When Co on Al's site in wurtzite AlN (P63mc) (charge 0, spin 2, about Cs symmetry, nucleus: Al with 4 N at 1.89 to 1.91 Å, 3.06 Å from the atom with the most spin) is calculated with DD-PBE0 on HSE06 geometries, the ²⁷Al CQ is 2.80 MHz and the net spin within the atom's Voronoi cell is 0.010 electrons.